| Formula | Symmetry | System | Theory | Remark | Result |
|---|---|---|---|---|---|
| Ca₂YCu₉ | C2/m | neutral copper vacancy (V_Cu) (site 2 of 3), 36-atom supercell, referenced to the pure elements | PET-OMat-S (machine-learned potential) | - | formation enthalpy 0.94 eV |
| RhPt₂Bi₄ (0 0 1) surface | C2/m | d_slab = 12.1 Å | HSE06 | - | E_vac − EF 4.25 eV |
| Na₂HgSnSe₄ (1 0 0) surface | I-4 | d_slab = 16.8 Å | r2SCAN | - | ionization potential (IP) 5.91 eV |
| Au₄LiPd₂ | Immm | - | r2SCAN | - | average bond length from Pd to its 12 closest atoms 2.841 Å |
| Sn₄Se₃STe₄ | Cm | - | LDA | doubtful: it includes the strain energy of another functional's geometry | ΔH_mix relative to SnSTe (P21/m) and SnSeTe (P21/m) 0.972 meV per atom |
| ScNiC₂ (1 0 0) surface | P4/nmm | d_slab = 8.3 Å | SG4 | - | E_vac − EF 3.63 eV |
| LaAu₃Al₃ | - | slab cut parallel to the (100) plane, thickness ≈ 9 Å, indices referred to the ordered cell, Ga substituted for the outermost Al | PBEsol | - | E_vac − EF 4.08 eV |
| RhZn₂Al₆ (10-10) surface | P-62m | d_slab = 18.4 Å | HSE03 | - | calculated Eg 0.00 eV |
| SrScCuTe3 | P21/m | (010) surface, 10.5 Å film | PBEsol | - | specific surface energy 0.63 J/m2 |
| Sr₃Ag₂ | R-3 | barium dopant on a strontium site (Ba_Sr) (14-fold site), Ba doping level: 5.56% | mBEEF | - | density of states within about 0.4 eV of the Fermi energy 0.744 states/eV per atom |
| RuNi₄Al₅ | C2/m | - | MACE-MPA-0 (machine-learned potential) | - | heat of formation -0.67 eV atom⁻¹ |
| K₂Cu₄Nb₂TeSe₇ | P1 | intermediate pair configuration | PBEsol | - | calculated largest gap near EF 1.331 eV; calculated energy gap between occupied and unoccupied states 1.331 eV |
| Ti3InAl4N8 | P3m1 | - | PET-OMat-S (machine-learned potential) | - | Debye temperature from elastic constants 624.8 K |
| MgMnZn4Se6 | P-6 | - | PBEsol | - | calculated Eg 0.00 eV |
| W₂V₂S₅Se₃ | P3m1 | - | GAM | - | density of states within about 0.4 eV of the Fermi energy 0.225 states/eV per atom; spin polarization P close to the Fermi level -20.40 %; maximum local spin moment 1.217 μB |
| In₅AlN₂As₄ | P3m1 | neutral nitrogen vacancy (V_N) (4-fold site), 36-atom supercell, referenced to the pure elements | HSE06 | doubtful: it includes the strain energy of another functional's geometry | formation enthalpy -0.38 eV |
| VFe2Ni | P4/mmm | - | r2SCAN+rVV10 | doubtful | density of states within about 0.4 eV of the Fermi energy 0.578 states/eV per atom; spin polarization P close to the Fermi level -84.32 %; maximum local spin moment 2.440 μB |
| La₄RuAu | C2/c | - | r2SCAN | - | cell length a 8.751 Å; lattice parameter b 12.91 Å; cell parameter along the c axis 6.548 Å; mass density 7.898 g/cm³; mean NN distance 2.942 Å; conventional unit cell angle β 103.9 degrees |
| CsScCdBr₆ | P312 | - | PBEsol | - | lowest ω_opt(Γ) (< 0 if imaginary) 30.40 cm⁻¹ |
| Sb₄SSeTe₄ | R3m | neutral selenium self-interstitial (Seᵢ), 40-atom supercell, referenced to the pure elements | PET-OMat-S+D3(BJ) (machine-learned potential) | - | formation enthalpy 1.60 eV |
| LaYTa₂O₈ | C2 | zirconium dopant on a tantalum site (Zr_Ta) (site 1 of 2), 1 of 4 replaced | PBEsol | - | net spin magnetization integrated over the cell 0.962 μB; maximum local spin moment 0.135 μB |
| HfTiGe (0 0 1) surface | I4/mmm | d_slab = 22.1 Å | HSE06 | doubtful: it includes the strain energy of another functional's geometry | specific surface energy 1.87 J/m2 |
| ordered Sn₀.₂Ge₀.₄Si₀.₄ (0 0 1) surface | C2/m | 11.0 Å film with H-terminated surfaces | HSE06 | - | ionization potential (IP) 4.84 eV |
| Ru₅Rh | R32 | neutral carbon interstitial (Cᵢ), 24 atoms per supercell | HSE06 | - | density of states within about 0.4 eV of the Fermi energy 0.686 states/eV per atom |
| Sc₃AsTe₃ | P2₁/m | - | vdW-DF2 | - | density of states within about 0.4 eV of the Fermi energy 0.219 states/eV per atom |
| InCuGa2O4 | P-6m2 | (11-20) surface, 4.5 Å film | PBEsol | - | ionization potential (IP) 4.59 eV |
| BaPtAuAs2 | P4/nmm | neutral Pt-on-As antisite (5-fold site), 30-atom cell | r2SCAN | - | mean outward displacement of first-shell atoms from the defect site 0.134 Å; maximum host-atom displacement 0.152 Å |
| SrPtWO6 | P312 | neutral He interstitial, 27-atom cell | PBEsol | - | calculated largest gap near EF 1.883 eV; calculated energy gap between occupied and unoccupied states 1.883 eV |
| YSn₃ | - | slab cut parallel to the (111) plane, t ≈ 11 Å, outermost Sn atoms replaced with Pd | AM05 | - | E_vac − EF 2.65 eV |
| HfCuGe2 | P4/nmm | (101) surface, 3.5 Å film | PBEsol | - | density of states within about 0.2 eV of the Fermi energy 0.375 states/eV per atom |
| TaW₄MoN₆ | P3m1 | neutral tungsten vacancy (V_W) (site 3 of 4), 48-atom supercell, referenced to the pure elements | MACE-MPA-0 (machine-learned potential) | - | formation enthalpy 0.79 eV |
| Zr₂Ni₄ZnAl | P-3m1 | - | PBEsol | - | density of states within about 0.2 eV of the Fermi energy 0.700 states/eV per atom |